First-principles data

[r²SCAN] Ga6P4SbAs (C222), on the lattice of In6P4SbAs: shear modulus (Hill average) = 32.70 GPa, Young's modulus (Hill average) = 64.14 GPa, Poisson's ratio (Hill average) = -0.019, longitudinal speed of sound in a polycrystal = 4.165 km/s, transverse speed of sound in a polycrystal = 2.973 km/s, elastic Debye temperature = 317.0 K
[SevenNet-0 (machine-learned potential)] PdRuF6 (P3): shear modulus (Hill average) = 15.34 GPa, Young's modulus (Hill average) = 36.19 GPa, highest zone-centre vibration of the computed cell = 532.0 cm⁻¹, energy relative to the R-3 order = 32.69 meV/atom, Poisson's ratio (Hill average) = 0.179, longitudinal speed of sound in a polycrystal = 2.898 km/s
[PET-OMat-S (machine-learned potential)] Fe7Ru3PdNi3 (P4mm): shear modulus (Hill average) = 86.79 GPa, Young's modulus (Hill average) = 216.3 GPa, elastic constant C11 = 286.3 GPa, elastic constant C12 = 24.57 GPa, elastic constant C13 = 112.5 GPa, elastic constant C33 = 206.3 GPa
[SevenNet-0 (machine-learned potential)] Sc3Au2Zn2Sn2 (Cm): shear modulus (Hill average) = 17.50 GPa, Young's modulus (Hill average) = 48.82 GPa, Poisson's ratio (Hill average) = 0.395, longitudinal speed of sound in a polycrystal = 3.489 km/s, transverse speed of sound in a polycrystal = 1.454 km/s, elastic Debye temperature = 180.4 K
[r²SCAN] RbBeAs (P63/mmc), on the lattice of RbBeP: shear modulus (Hill average) = 36.55 GPa, Young's modulus (Hill average) = 90.63 GPa, elastic constant C11 = 146.4 GPa, elastic constant C12 = 45.59 GPa, elastic constant C13 = 15.04 GPa
[GGA-PBEsol] wolframite-type ScNbO4: shear modulus (Hill average) = 65.39 GPa, Young's modulus (Hill average) = 174.4 GPa, Poisson's ratio (Hill average) = 0.333, longitudinal speed of sound in a polycrystal = 7.348 km/s, transverse speed of sound in a polycrystal = 3.674 km/s
[vdW-DF3-opt2] P2Se3 (P-3m1): shear modulus (Hill average) = 21.99 GPa, Young's modulus (Hill average) = 56.17 GPa, elastic constant C11 = 122.0 GPa, elastic constant C12 = 32.87 GPa, elastic constant C13 = 16.22 GPa
[SevenNet-0 (machine-learned potential)] Zr2Ni3 (Cmce): shear modulus (Hill average) = 33.71 GPa, Young's modulus (Hill average) = 94.37 GPa, Poisson's ratio (Hill average) = 0.400, longitudinal speed of sound in a polycrystal = 5.142 km/s, transverse speed of sound in a polycrystal = 2.103 km/s, elastic Debye temperature = 283.5 K